{"formula": "bare Ru(0001) surface", "case": "bis(ethylcyclopentadienyl)ruthenium adsorbed on a full inhibitor layer of trimethylamine (bound by NMe3 → C3H8N* + ½ H2; 3.2 per nm²), less one molecule per cell,, 1.57 nm² surface unit cell", "xc": "transition-state theory on r²SCAN+rVV10", "remark": "not checked against measurements; with estimated vibrations", "kB T² d ln k_des/dT for molecular desorption at 250 °C [eV]": 0.87, "log10 of the desorption prefactor of the molecularly adsorbed species in s⁻¹ at 250 °C": 18.2, "log10 of the rate constant for non-dissociative desorption in s⁻¹ at 150 °C": 7.9, "log10 of the rate constant for non-dissociative desorption in s⁻¹ at 250 °C": 9.9, "log10 of the rate constant for non-dissociative desorption in s⁻¹ at 350 °C": 11.2}
{"formula": "a-SiO2 in the dried state (surface concentration of free OH: 1.4/nm²) with Si sites that are strained and exposed", "case": "(dimethylamino)trimethylsilane adsorbed, 1.45 nm² surface unit cell", "xc": "transition-state theory on HSE06-D3(BJ)//r²SCAN+rVV10", "remark": "not checked against measurements; one patch of a glass that a learned potential made; the slab has a lower form", "kB T² d ln k_des/dT for molecular desorption at 250 °C [eV]": 1.69, "log10 of the rate constant for non-dissociative desorption in s⁻¹ at 150 °C": -0.3, "log10 of the rate constant for non-dissociative desorption in s⁻¹ at 250 °C": 3.5, "log10 of the rate constant for non-dissociative desorption in s⁻¹ at 350 °C": 6.2, "log10 of the rate constant for non-dissociative desorption in s⁻¹ at 450 °C": 8.0}
{"formula": "amorphous Si3N4 with 4.3 NH2 and 4.3 NH per nm²", "case": "WCl5 adsorbed on a full inhibitor layer of acetylacetone (enol) (bound by Hacac + NH2* → C5H7O2* + NH3; 3.4 per nm²), less one molecule per cell,, 1.16 nm² cell", "xc": "transition-state theory on rev-vdW-DF2//r²SCAN+rVV10", "remark": "not checked against measurements; one patch of a glass that a learned potential made; the slab has a lower form; with estimated vibrations", "kB T² d ln k_des/dT for molecular desorption at 400 °C [eV]": 1.63, "log10 of the rate constant for non-dissociative desorption in s⁻¹ at 250 °C": 3.3, "log10 of the rate constant for non-dissociative desorption in s⁻¹ at 400 °C": 6.8, "log10 of the rate constant for non-dissociative desorption in s⁻¹ at 550 °C": 9.0}
{"formula": "amorphous TiO2 with 4.1×10¹⁴ OH/cm²", "case": "HfCl4 adsorbed on a full inhibitor layer of bis(dimethylamino)dimethylsilane (bound by SiMe2(NMe2)2 + H* → SiC4H12N* + C2H7N; 2.0 per nm²), less one molecule per cell,, 1.46 nm² surface unit cell", "xc": "transition-state theory on r²SCAN+rVV10", "remark": "not checked against measurements; one patch of a glass that a learned potential made; with estimated vibrations", "kB T² d ln k_des/dT for molecular desorption at 250 °C [eV]": 1.70, "log10 of the desorption prefactor of the molecularly adsorbed species in s⁻¹ at 250 °C": 17.8, "log10 of the rate constant for non-dissociative desorption in s⁻¹ at 150 °C": -2.5, "log10 of the rate constant for non-dissociative desorption in s⁻¹ at 250 °C": 1.4, "log10 of the rate constant for non-dissociative desorption in s⁻¹ at 350 °C": 4.0}